Simulation summary

We ran hybrid DFT (HSE06) on a silicon dangling bond with two silicon back bonds and one oxygen back bond near the interface of lanthanum-doped HfO2 on SiO2/Si(001) (0.4 Å into the Si from interface 4, the lower (001) face of Si against SiO2) (remark: one site in one model; this method failed its lab check) and found that its transition level above valence band of Si (+1/0) is 0.26 eV and its transition level above valence band of Si (0/-1) is 1.13 eV.